DFT results

CH3CH2CH2C(a) → CH3CH2CHC(a) + H(a) on Al3Sc(111)-Al/Sc by harmonic transition-state theory on r²SCAN+rVV10//rev-vdW-DF2 (remark: the same calculation in rev-vdW-DF2 missed its lab check on barriers) -> log10 of the forward rate constant in s⁻¹ (200 °C) 8.9, log10 of the forward rate constant in s⁻¹ (300 °C) 9.7, log10 of the forward rate constant in s⁻¹ (400 °C) 10.3, log10 of the backward rate constant in s⁻¹ (300 °C, per site at unit coverages) 5.5
RhH(CO)(a) → Rh(CO)(a) + H(a) on the Rh(111) facet by rev-vdW-DF2 -> Rh-H distance in the transition state (breaking bond) 1.81 Å, magnitude of the transition state's imaginary frequency (rigid slab) 360 cm-1, net Bader charge on the adsorbate in the transition state -0.21 e, zero-point correction to the forward barrier -0.05 eV